DFT-r2SCAN gives the CsAgF2(001) surface (P4/mmm, No. 123) (remark: perhaps lowered by a distortion) a surface energy of 0.28 J/m2.
DFT-r2SCAN gives the skutterudite Co2Sn3Se3(31-42) surface (treated as non-magnetic) a surface energy of 0.94 J/m2.
DFT-r2SCAN predicts that the MgTi2N3(010) surface (Immm, No. 71) has a surface energy of 1.27 J/m2.
r2SCAN+rVV10 gives the Na2InAlGe4(11-2) surface (Cc, No. 9) (remark: perhaps lowered by a distortion) a surface energy of 0.81 J/m2.
r2SCAN+rVV10 predicts that the Cs3In5F12(110) surface (Im-3m, No. 229) (remark: perhaps lowered by a distortion) has a surface energy of 0.01 J/m2.
DFT-r2SCAN gives the ZnCrTe2(110) surface (I-42d, No. 122) a surface energy of 0.34 J/m2.
DFT-r2SCAN gives the ZnGa2SnP4(110) surface (I-42m, No. 121) a surface energy of 0.87 J/m2.
DFT-r2SCAN predicts that the (01-12) surface of Ac2S3 (R-3c) has a surface energy of 0.52 J/m2.
DFT-r2SCAN predicts that the (150) surface of Ti4NbC3N2 (Immm) has a surface energy of 1.61 J/m2.
DFT-r2SCAN predicts that the Cs6CdTl6Pb6(11-20) surface (R-3, No. 148) has a surface energy of 0.15 J/m2.
DFT-r2SCAN gives the (310) surface of TiSnO4 (Pc) a surface energy of 1.44 J/m2.
DFT-r2SCAN gives the MgAl2S4(110) surface (I-4, No. 82) (remark: perhaps lowered by a distortion) a surface energy of 0.76 J/m2.
DFT-r2SCAN gives the Ca3ReN3(100) surface (Cmcm, No. 63) a surface energy of 1.10 J/m2.
DFT-r2SCAN gives the (0001) surface of Sc2B2Se (P-6m2) a surface energy of 0.79 J/m2.
r2SCAN+rVV10 predicts that the NaVO3(01-12) surface (R3c, No. 161) has a surface energy of 0.75 J/m2.
DFT-r2SCAN predicts that the beta-V2N(21-31) surface has a surface energy of 2.86 J/m2.